DFT results

At the DFT-PBEsol level, a MnZn(110) slab (Pm-3m, No. 221) (6.2 Å film) shows a density of states within about 0.2 eV of the Fermi energy of 0.864 states/eV per atom and a largest on-site spin moment of 3.279 μ_B. According to DFT-PBE, a LaMn2Ge2(101) slab (I4/mmm, No. 139) (11.3 Å film) has a density of states within about 0.2 eV of the Fermi energy of 0.729 states/eV per atom, a DOS spin polarization near EF of -24.04 % and a largest on-site spin moment of 3.260 μ_B. According to DFT-r2SCAN, a HfMoN2(11-20) slab (P-6m2, No. 187) (8.9 Å film) has a density of states within about 0.2 eV of the Fermi energy of 0.578 states/eV per atom. At the PBE+D3(BJ) level, In2GaTe4 (P3m1, No. 156) shows a density of states within about 0.2 eV of the Fermi energy of 0.470 states/eV per atom. At the DFT (LDA) level, a (100) film of TaWMo (about 8 Å thick (on the ordered crystal's own axes)) shows a density of states within about 0.2 eV of the Fermi energy of 0.971 states/eV per atom. According to DFT-r2SCAN, a Th2Al(101) slab (I4/mcm, No. 140) (9.0 Å film) has a density of states within about 0.2 eV of the Fermi energy of 1.102 states/eV per atom. According to DFT-r2SCAN, a thin film exposing the (100) face of GaSb (about 11 Å thick, with P for the outermost Sb) has a density of states within about 0.2 eV of the Fermi energy of 0.423 states/eV per atom. At the DFT-PBE level, a Heusler TiAlRu2(110) slab (Fm-3m, No. 225) (4.3 Å film) shows a density of states within about 0.2 eV of the Fermi energy of 1.113 states/eV per atom. At the DFT-PBE level, a MoSi(001) slab (P2_13, No. 198) (9.8 Å film) shows a density of states within about 0.2 eV of the Fermi energy of 0.723 states/eV per atom. According to DFT-PBEsol, Zr3Ga2 (P4/mbm, No. 127) has a density of states within about 0.2 eV of the Fermi energy of 1.078 states/eV per atom. According to optB86b-vdW, a two-dimensional (2D) nanosheet of Mo4STe7 (Pm, No. 6) (2 layers) has a density of states within about 0.2 eV of the Fermi energy of 0.327 states/eV per atom. According to DFT-PBEsol, a thin film exposing the (110) face of Zr2PtCu (about 9 Å thick, with Au for the outermost Cu) has a density of states within about 0.2 eV of the Fermi energy of 0.888 states/eV per atom. At the DFT-PBE level, a CoFe(10-10) slab (R-3m, No. 166) (4.3 Å film) shows a density of states within about 0.2 eV of the Fermi energy of 1.070 states/eV per atom, a DOS spin polarization near EF of -68.98 % and a largest on-site spin moment of 2.998 μ_B. At the DFT-PBEsol level, the (100) surface of TiNbO4 (Imm2) (3.9 Å film) (remark: doubtful: the average over energy may be far from the value at the Fermi level itself, and can even change the other way) shows a density of states within about 0.2 eV of the Fermi energy of 0.947 states/eV per atom. According to DFT-PBEsol, a thin film exposing the (100) face of Pt2GeSi (about 7 Å thick ({110} on the underlying tetragonal axes), with Ta for the outermost Ge) has a density of states within about 0.2 eV of the Fermi energy of 0.453 states/eV per atom. At the DFT-PBE level, ZrNbSi2 (R-3m, No. 166) shows a density of states within about 0.2 eV of the Fermi energy of 0.573 states/eV per atom and a mean Fermi speed of 3.743 10⁵ m/s. At the DFT-PBEsol level, CoPd2Ni2 (I4mm, No. 107) shows a density of states within about 0.2 eV of the Fermi energy of 1.340 states/eV per atom, a DOS spin polarization near EF of -72.61 % and a largest on-site spin moment of 1.926 μ_B. According to DFT (LDA), a ZrTiN2(110) slab (P4/mmm, No. 123) (8.8 Å film) has a density of states within about 0.2 eV of the Fermi energy of 0.438 states/eV per atom. At the LDA (VWN) level, a B2 ScRu(110) slab (11.2 Å film) shows a density of states within about 0.2 eV of the Fermi energy of 0.803 states/eV per atom. At the DFT (LDA) level, CuSnO2 (P4mm, No. 99) shows a density of states within about 0.2 eV of the Fermi energy of 0.450 states/eV per atom and a mean Fermi speed of 3.414 10⁵ m/s. According to DFT-PBEsol, a BaCo2As2(101) slab (I4/mmm, No. 139) (3.7 Å film) has a density of states within about 0.2 eV of the Fermi energy of 1.054 states/eV per atom, a DOS spin polarization near EF of -60.47 % and a largest on-site spin moment of 0.838 μ_B. According to DFT-PBE, LiC6 (P6/mmm, No. 191) has a density of states within about 0.2 eV of the Fermi energy of 0.169 states/eV per atom. At the WC level, a two-dimensional (2D) nanosheet of 1T-TiSe2 (P-3m1, No. 164) (3 layers) shows a density of states within about 0.2 eV of the Fermi energy of 0.300 states/eV per atom. According to DFT (LDA), a Heusler Ni2MnSn(110) slab (8.4 Å film) has a density of states within about 0.2 eV of the Fermi energy of 0.689 states/eV per atom, a DOS spin polarization near EF of -26.92 % and a largest on-site spin moment of 3.653 μ_B.